1. amorphous InGaZnO4, O atom (bonded to 3 Ga and 1 Zn; 3.26 Å from the defect) at an O vacancy (charge 0; the missing O was bonded to 2 In, 1 Ga and 1 Zn; nearest metals In at 2.0 Å, In at 2.1 Å, Ga at 2.4 Å, Zn at 2.4 Å and In at 3.2 Å): r2SCAN (remark: such values missed their lab check; a learned potential made the glass) quadrupole coupling C_Q of ¹⁷O 3.46 MHz, field-gradient asymmetry η 0.75